Calculated properties

At the PW6B95-D3(BJ)//ωB97X-D3(BJ) level, an intermediate of the gas-phase ligand exchange PtF6 + SiH3N(CH3)2 → Pt(N(CH3)2)F5 + SiH3F (triplet, whose only reacting bonds are the old Pt-F and the new Si-F) (remark: not checked against measurements; strong spin-orbit coupling is left out) shows a H − H(separated reactants) at 298 K of -285.5 kJ/mol.
According to r2SCAN on HSE06 geometries, the sodium-boron pair (Na$_{i}$–B$_{Si}$) in α-quartz SiO$_2$ (charge +1, spin 1/2, about C1 symmetry, nucleus: Si with 4 O at 1.59 to 1.67 Å, 1.67 Å from the atom with the most spin) (remark: not fully relaxed) has a Voronoi spin population of the atom of -0.010 electrons.
At the DD-RSH-CAM level, a strontium atom occupying a gallium lattice site (SrGa) in zinc blende GaP (space group F-43m) (remark: this method missed its lab check) shows a trap level E$_t$ − E$_v$ (−1/0) of 0.81 eV and a trap depth E$_c$ − E$_t$ (−1/0) of 1.50 eV.
According to PBEsol on HSE06 geometries, Zr on La's site next to interstitial O in hexagonal La2O3 (space group P-3m1) (charge 0, spin 1/2, about Cs symmetry, nucleus: La with 7 O at 2.28 to 2.78 Å, 5.51 Å from the atom with the most spin) (remark: this charge is never the stable one; the isotropic part lacks core polarization) has a ¹³⁹La Fermi contact hyperfine coupling of 7.83 MHz and a lanthanum-139 axial hyperfine parameter b (with A∥ = a + 2b) of 1.22 MHz.
According to PBEsol ΔSCF on r2SCAN geometries, the lithium-indium pair (LiZn–InZn) in zinc blende ZnSe (charge 0, atom: Se with 2 Zn at 2.45 Å, 1 Li at 2.49 Å and 1 In at 2.55 Å, 2.5 Å from the defect) (remark: such values missed their lab check, which had only other elements) has a Se 3d core-level shift (CLS) referenced to the ideal bulk crystal of -0.04 eV.
At the r2SCAN on r2SCAN+rVV10 geometries level, a C atom (in C4H10AlO; bonded to H, O and 2 C) of reacted AlMe2(OiPr) (split into C4H10AlClO (with Cl from the slab, with no bond to the surface) and CH3 (on Si)) on Si(111):Cl with a single Cl on every topmost Si atom (adsorbed at an areal density of 0.87/nm²) (remark: other products may be lower) shows a Bader effective charge of carbon in the ground state of 0.56 e, a Bader charge on C in the core-hole state, including the charge of the hole of -0.54 e and an adsorbate's uptake of Bader electrons in response to core ionisation (overstates the charge transfer) of 0.12.
According to LAK on r2SCAN geometries, an In atom (neighbours O at 2.07, 2.09, 2.16, 2.17 and 2.21 Å; nearest metal Ga at 3.00 Å; 5.84 Å from the defect) at an O vacancy holding one H (charge 0; as H on metal; the missing O was bonded to 1 In, 1 Ga and 1 Zn; nearest metals Ga at 1.7 Å, Zn at 2.2 Å, In at 2.6 Å, Zn at 3.1 Å and Zn at 3.5 Å) in amorphous InGaZnO$_4$ with a low mass density of 5.53 g cm⁻³ (remark: not checked against measurements; a learned potential made the glass; the isotropic part lacks core polarization; this form is never the stable one in HSE06) has a ¹¹⁵In isotropic hyperfine coupling constant of 150 MHz, a principal ¹¹⁵In hyperfine coupling constant of least magnitude of 145 MHz, a middle eigenvalue of the In-115 hyperfine matrix (ordered by magnitude) of 146 MHz and a principal value of A(¹¹⁵In) with the largest magnitude of 158 MHz.
At the HSE06 on r2SCAN geometries level, an O atom (bonded to 3 In and 1 Ga at 2.06 to 2.34 Å) in amorphous In-Ga-O with In:Ga = 2:1 (sample 5, generated by quenching, no defect introduced) (remark: such values missed their lab check; a learned potential made the glass) shows a ¹⁷O quadrupolar coupling constant C_Q of 1.72 MHz.
According to PBEsol on HSE06 geometries, the titanium-scandium pair (TiHf–ScHf) in m-HfO$_2$ (charge 0, spin 1/2, about C1 symmetry, nucleus: Hf with 7 O at 2.05 to 2.23 Å, 2.23 Å from the atom with the most spin) (remark: a lower, rearranged state exists) has a Voronoi spin population of the atom of -0.009 electrons.
At the r2SCAN+rVV10 level, the etch step (*Ge)GeF3 + HF(g) + NH3(g) → *GeH + GeF4(g) + NH3(g) (HF breaking the last Ge-Ge back bond, with NH3 as the proton's relay; once the site has reacted with 2 HF) on Ge(111) with a monolayer of H (one on each outermost Ge atom) (simulation cell of 1.25 nm²) (remark: this method missed its lab check on barriers; a higher saddle may lie on the way; a lower path may exist; the saddle covers only a later part of the step) shows a ΔE‡ relative to the adsorbed reactants of 1.43 eV and a transition-state energy minus the sum of the isolated reactant energies of 0.30 eV.
At the LDA level, a bilayer of SnSSe (S-Sn-Se from the bottom) on HfSe2 in AbC CbA stacking (sites lettered from the bottom, anions in capitals, strained to a common lattice) (remark: not checked against measurements; rough, as the gap is nearly or fully closed) shows a relative stacking energy (AbC AcB set to zero) of 77.41 meV per unit cell, an interlayer spacing d (between the facing atomic planes) of 3.535 angstrom and a ΔV (top vacuum − bottom vacuum) of 252.8 mV.
According to r²SCAN, a Zn atom (bonded to 4 O; 3.90 Å from the defect) at an O vacancy with two H 4.3 Å away (charge 0; as two H on metals; the missing O was bonded to 4 In; the metals nearest to the vacant site are In at 2.2 Å, In at 2.7 Å, In at 2.7 Å, In at 2.9 Å and Zn at 3.0 Å) in amorphous In-Zn-O with In:Zn = 1:2 (remark: such values missed their lab check; a learned potential made the glass; includes a lasting rearrangement of the glass) has a zinc-67 quadrupolar coupling C_Q of 12.0 MHz and a quadrupolar asymmetry of 0.61.
At the ωB97M-V/SMD//B3LYP-D4 level, the third transition state in the aqueous cleavage of the Si-P bond of Si(OH)3-PH2 (a cluster model of phosphorus-doped silicon) by OH⁻ (3 further explicit waters, etchant at 1 mol/L, associative path; at this point: H transfer) shows an IAO charge on the central Si atom of 1.92 e and an IAO partial charge of the leaving phosphorus atom of -0.50 e.
According to PBEsol ΔSCF on r2SCAN geometries, Be on B's site next to C on B's site in h-BN (space group P63/mmc) (at the measured lattice, charge 0, atom: Be with 3 N at 1.53 to 1.59 Å, part of the defect) (remark: such values missed their lab check, which had only other elements) has a ΔE$_B$(Be 1s) relative to Be_B (q = -1) of 1.39 eV.
At the r²SCAN level, a Zn atom (bonded to 4 O at 1.94 to 2.04 Å) in amorphous Ga-Zn oxide (Ga:Zn = 1:2) (defect-free, quenched sample 5) (remark: such values missed their lab check; a learned potential made the glass; the sign means little, as η is near 1) shows a zinc-67 quadrupolar coupling C_Q of 14.1 MHz and a quadrupolar asymmetry of 0.94.
According to PBEsol ΔSCF on r2SCAN+rVV10 geometries, a C atom (in C5HF6O2; bonded to H and 2 C) of reacted hexafluoroacetylacetone (enol) (split into C5HF6O2 (on Ga and N) and H (on N)) on pristine GaN (10-10) facet (adsorbed at an areal density of 1.01/nm²) (remark: its lab check passed, but had no case like this; other products may be lower) has a BE(C 1s) relative to E$_{vac}$ of the surface prior to adsorption (single-line experimental calibration) of 289.48 eV.
At the RPBE//rev-vdW-DF2 level, the reaction Ni(CH2CHCH2)(Cp)* → Ni(Cp)* + CH2CHCH2* on Ni-terminated δ-Ni2Si(100) (axes b < a < c) (remark: an adsorbate's ring lies on the surface, and has nearly left its metal; the saddle is mainly another motion than the bond's breaking) shows an activation energy (E$_a$) relative to the adsorbed reactant state of 0.14 eV.
According to PBEsol, the step edge parallel to [1-10] between (110) terraces of W (space group Im-3m) (1 ML high, unreconstructed) (remark: not checked against measurements; not resolved from the numerical error) has a step-step repulsion strength A (energy per length A/w² at step spacing w) of -157 meV Å.
According to r²SCAN, an O atom (bonded to 1 In, 2 Ga and 1 Zn; 2.78 Å from the defect) at interstitial H (charge -1; as H on metal; nearest metals Ga at 1.7 Å, Ga at 1.9 Å, Ga at 2.8 Å, Ga at 2.9 Å and In at 3.3 Å) in a-In–Ga–Zn–O with cation ratio In:Ga:Zn = 3:2:1 (remark: such values missed their lab check; a learned potential made the glass; usually not the lowest form at this charge) has a ¹⁷O quadrupolar coupling constant C_Q of 2.75 MHz and a quadrupolar asymmetry of 0.61.
At the r²SCAN level, Si3N4 (space group P31c) (α-Si3N4-type structure, in shear on (0001) along [-12-10], other stresses relaxed) (remark: the indices depend on the axes' setting, which may be turned 180° about c from the usual one) shows an E$_{strain}$ at shear strain γ = 1.4% of 0.9 meV/atom, an E$_{strain}$ at shear strain γ = 3.5% of 5.4 meV/atom, an E$_{strain}$ at shear strain γ = 7% of 21.6 meV/atom, an E$_{strain}$ at shear strain γ = 10.5% of 48.5 meV/atom, an E$_{strain}$ at shear strain γ = 14% of 85.8 meV/atom and an E$_{strain}$ at shear strain γ = 17.5% of 133.3 meV/atom.
According to LAK on r2SCAN geometries, an In atom (bonded to 5 O; 3.91 Å from the defect) at an O vacancy with one H 2.0 Å away (charge -1; as H on metal; the missing O was bonded to 1 In and 3 Zn; the metals nearest to the vacant site are In at 1.6 Å, Zn at 1.9 Å, Zn at 2.1 Å, Zn at 2.6 Å and Zn at 3.3 Å) in amorphous In-Zn-O with In:Zn = 1:1 (remark: such values missed their lab check, which had only other elements; a learned potential made the glass; it may ionize in a larger cell; metals trap two of the electrons, and in HSE06 such forms are almost never as stable as charge +1) has an indium-115 quadrupolar coupling C_Q of -240 MHz.
According to DD-r2SCAN, a zinc vacancy (VZn) in zinc blende ZnTe (net spin moment: 0 μB for charge 0, 1 μB for charge -1) (remark: the spin is unsure; one vibration describes it poorly; from an extrapolated curve; such barriers missed their lab check, and real ones can be far lower) has a Marcus barrier height for electron trapping at the defect with charge 0 of 0.21 eV, a classical thermal barrier for hole capture from the 1D configuration-coordinate model, starting charge state -1 of 0.30 eV and a Marcus barrier for valence-band hole capture by the -1 charge state of 0.20 eV.
At the LAK with a full core hole on r2SCAN geometries level, an O atom (neighbours Ga at 1.81 Å (which has 4 O), Ga at 1.83 Å (4 O), In at 2.21 Å (5 O)) in amorphous In-Ga-O with In:Ga = 1:2 (pristine, quenched model 3, 1 eV broadening, energies calibrated against the measured ZnO peak) (remark: such values missed their lab check; a learned potential made the glass) shows a photon energy at which the O K-edge absorption cross section first reaches 0.25 Mb of 532.82 eV, an intensity-weighted mean energy of the O K-edge absorption (528–548 eV) of 538.60 eV, a X-ray absorption peak energy E$_p$ (O K edge, 1st of 2 peaks) of 534.5 eV and an O K-edge XAS peak position (peak 2 of 2) of 539.6 eV.
At the HSE06 level, a near-interface O vacancy in a-SiO$_2$/β-Ga$_2$O$_3$(010) (5.3 Å into β-Ga$_2$O$_3$ from interface 1, site bonded to 3 Ga) (remark: one site in one model; this method missed its lab check) shows an ε(+2/0) above the β-Ga$_2$O$_3$ valence band maximum of 2.89 eV, a transition level below conduction band of β-Ga2O3 (+2/0) of 1.30 eV, a trap energy E$_T$ − E$_V$ for the +2/0 transition, with respect to the a-SiO$_2$ valence band of 3.33 eV and a trap level (+2/0) below E$_C$ of a-SiO$_2$ of 4.14 eV.
At the DD-PBE0 on HSE06 geometries level, the hydrogen-magnesium pair (H$_{i}$–Mg$_{Al}$) in θ-Al$_2$O$_3$ (space group C2/m) (charge +1, spin 1/2, on the Al site with 6 O at a mean 1.93 Å, about C1 symmetry, nucleus: Al with 6 O at 1.87 to 1.98 Å, 1.98 Å from the atom with the most spin) (remark: HSE06, which gave the structure, may spread the hole too far; the isotropic part lacks core polarization) shows an isotropic component of the aluminum-27 hyperfine interaction of -15.1 MHz and a ²⁷Al dipolar hyperfine coupling b (A$_∥$ = a$_{iso}$ + 2b) of 1.12 MHz.
At the harmonic transition-state theory on r2SCAN+rVV10//rev-vdW-DF2 level, the reaction Rh(acac)3* → Rh(acac)2* + acac* on Rh(111) precovered with 3.2 C2H5 per nm² (1.57 nm² cell, acac: acetylacetonate) (remark: the same calculation in rev-vdW-DF2 missed its lab check on clean surfaces' barriers; the energy of spin polarization is rev-vdW-DF2's; any barrier to entering the layer is left out; DFT didn't follow the whole path; the slab's lower magnetic state isn't used; may be too fast, as any rise to the separated fragments isn't counted) shows a log10 γ (reaction probability per gas-phase collision with the surface, no blocking by the layer, 300 °C) of -2.4.
According to r²SCAN, an O atom (bonded to 1 In and 2 Ga; 3.41 Å from the defect) at two interstitial H from a split H2 (charge 0; as one H on metal and a hydroxyl; the metals nearest to either H are In at 1.9 Å, In at 2.4 Å, Ga at 2.4 Å, In at 2.5 Å and In at 2.9 Å) in amorphous In-Ga oxide (In:Ga = 3:1) (remark: not checked against measurements; a learned potential made the glass; with the core hole its sign may differ) has an O 1s binding energy shift without final-state effects, relative to the O average in the defect-free film of 0.31 eV and a ΔE$_B$(O 1s, initial state) with respect to the same site in the defect-free cell of -0.02 eV.
According to r²SCAN, an O atom (bonded to 2 Ga and 1 Zn; 2.78 Å from the defect) at an O vacancy (charge 0; the missing O was bonded to 2 Ga and 1 Zn; nearest metals Ga at 1.5 Å, Ga at 1.6 Å, Zn at 3.3 Å, Ga at 3.3 Å and Ga at 3.5 Å) in amorphous Ga-Zn oxide (Ga:Zn = 2:1) (remark: such values missed their lab check; a learned potential made the glass) has a ¹⁷O quadrupolar coupling constant C_Q of 5.49 MHz and a quadrupolar asymmetry of 0.36.
At the DD-PBE0 on HSE06 geometries level, a nickel atom occupying an aluminum lattice site (NiAl) in wurtzite AlN (space group P6$_3$mc) (charge -1, spin 1, about Cs symmetry, nucleus: Ni with 4 N at 2.01 to 2.03 Å, part of the defect and with the most spin) (remark: not checked against measurements) shows a ⁶¹Ni quadrupole coupling constant of -32.4 MHz.
At the ωB97X-D3(BJ) level, the gas-phase oxidative addition Rh(hfac)(CO)2 + HI → RhH(hfac)I(CO)2 (hfac: hexafluoroacetylacetonate) shows an atomic charge of Rh in the first reactant from Hirshfeld population analysis of 0.25 e, a second reactant's reacting I–H bond length of 1.61 angstrom, an I-H Mayer BO (reacting bond, reactant 2) of 0.99 and a Hirshfeld charge of the iodine atom in the second reactant of -0.06 e.
According to HSE06, a V_As defect in the vicinity of the interface between Al$_2$O$_3$ and the Ga-terminated (001) surface of GaAs (4.7 Å into the GaAs from interface 1, the upper cation-terminated (001) face of GaAs against Al$_2$O$_3$, site bonded to 4 Ga) (remark: one site in one model) has a spin-only total magnetic moment of the supercell, charge state +2 of 1 μB, a closest Ga–Ga distance across the vacancy at charge +2 of 4.36 angstrom and a Hirshfeld spin population of the most spin-polarized atom, Ga, charge state +2 of 0.35 μB.
At the harmonic transition-state theory on rev-vdW-DF2 level, oxygen transfer from adsorbed HCHO to the Si-terminated HfSi(210) surface (b < c < a setting) to form adsorbed CH$_2$ (remark: this method missed its lab check on barriers) shows a log10 k$_{fwd}$ (s⁻¹) at 200 °C of 5.4, a log10 k$_{fwd}$ (s⁻¹) at 300 °C of 6.8, a log10 k$_{fwd}$ (s⁻¹) at 400 °C of 7.9, a base-10 logarithm of the per-site reverse rate constant in s⁻¹ at 300 °C and unit coverages of -8.0 and a log10 of the reactive sticking probability at 300 °C of 0.0.